Simulation summary

r²SCAN+U run on Sr2CrVO6 (P63mc) finished: calculated VBM–CBM gap = 1.24 eV
r²SCAN+rVV10 run on LiAlSiS4 (I-4) finished: theoretical density = 2.22 g/cm³, signed distance to the hull of all other phases (positive above) = 12 meV per atom, atomization energy per atom = 4.36 eV/atom
r²SCAN+U run on FeOsO4 (Pnc2) finished: site magnetic moment (max.) = 3.84 Bohr magnetons, saturation magnetisation μ_0M_s = 0.00 T, ferromagnetic stabilization energy relative to the lowest competing magnetic order = -89.8 meV per magnetic atom
r²SCAN+rVV10 run on TlZn3GaO6 (R3m) finished: heat of formation = -1.58 eV/atom
r²SCAN run on K2Ni2VS4 (P42/mcm) finished: heat of formation = -1.08 eV/atom
r²SCAN run on BaAl2Te4 (P4/nbm) finished: theoretical density = 4.62 g/cm³, signed distance to the hull of all other phases (positive above) = -72 meV per atom, atomization energy per atom = 3.70 eV/atom
GGA-PBE run on Ca2BeF6 (C2/c) finished: volume = 12.2 Å3/atom
r²SCAN+U run on Li5Fe2O7 (P-1) finished: calculated VBM–CBM gap = 1.14 eV
r²SCAN run on Cr3TiS6 (Cmc21) finished: heat of formation = -1.17 eV/atom
r²SCAN run on ScBC (P-6m2) finished: volume = 8.9 Å3/atom
GGA-PBE run on Cs2HgS (Fm-3m) finished: calculated VBM–CBM gap = 1.69 eV
r²SCAN+rVV10 run on CuHgSeI (P3m1) finished: volume = 28.0 Å3/atom